Computed values

Calculations on PdNi3Ti2HfAs4 in Pm with r2SCAN yield an elastic constant (C11) of 210 GPa, an elastic constant (C12) of 105 GPa, an elastic constant (C13) of 92.6 GPa, an elastic constant (C22) of 226 GPa, an elastic constant (C23) of 113 GPa and an elastic constant (C33) of 271 GPa. With r2SCAN, we obtain for Pd3FeTi4 in P4/mmm a bulk modulus of 153 GPa. With r2SCAN shifted to the HSE06 gap+SOC, we obtain for RaPb2Se3 in Immm a refractive index at 589 nm (along a) of 4.25, a refractive index at 589 nm (along b) of 4.27 and a refractive index at 589 nm (along c) of 3.94. Calculations on C8H10BLiO10 in P-1 with r2SCAN+rVV10 yield a mean Bader basin volume (Li) of 3.1 Å³, a mean Bader basin volume (H) of 7.0 Å³, a mean Bader basin volume (B) of 1.2 Å³, a mean Bader basin volume (C) of 6.5 Å³ and a mean Bader basin volume (O) of 15.7 Å³. Calculations on BiBa7S5 in Cmcm with r2SCAN+rVV10 yield a states at the Fermi level per eV per atom of its element (Ba 5d) of 0.29, a states at the Fermi level per eV per atom of its element (Bi 6s) of 0.005, a states at the Fermi level per eV per atom of its element (Bi 6p) of 0.055 and a states at the Fermi level per eV per atom of its element (S 3p) of 0.012. With r2SCAN, we obtain for SnCu3Pd4 in P4/mmm a mean Bader charge (Pd) of -0.37 e, a mean Bader charge (Cu) of 0.22 e and a mean Bader charge (Sn) of 0.83 e. With r2SCAN, we obtain for GaNiS2 in P-4m2 a states at the Fermi level of 0.23 per eV per atom. Calculations on BaSr(CN2)I2 in Cm with r2SCAN yield a r2SCAN gap without the coupling of 4.07 eV.